Crystal & Space group & Case & Theory & Wavenumber of the lowest-lying optical phonon at the Brillouin zone centre (negative if imaginary) [cm-1] \\
\hline
rhombohedral BaTiO$_3$ & R3m & ε$_{biax}$ = +3% in the (10$\bar{1}$0) plane & r2SCAN meta-GGA & 148.8 \\
monoclinic ordered WTiSi$_{1.5}$Ge$_{0.5}$ & Pm & - & PET-OMAD-S (machine-learned potential) & 75.45 \\
tetragonal ordered Cd$_{0.5}$Hg$_{0.5}$S & P$\bar{4}$m2 & - & Stillinger-Weber (force field) & 60.31 \\
monoclinic TeI$_3$ & Cm & cell parameters taken from TeBr$_3$ & PET-MAD-S 1.6+D3(BJ) (machine-learned potential) & 37.67 \\
monoclinic ScMo$_5$ & C2/m & 12 GPa & MACE-MPA-0 (machine-learned potential) & 146.8 \\
rhombohedral ordered In$_{0.5}$Al$_{0.5}$P$_{0.75}$Sb$_{0.25}$ & R3m & - & PET-OMat-S (machine-learned potential) & 41.30 \\
Ni2AgZn & Fm-3m & at 16 GPa & HISS & 202.3 \\
hexagonal CsBeSb & P$\bar{6}$m2 & - & AM05 & 58.01 \\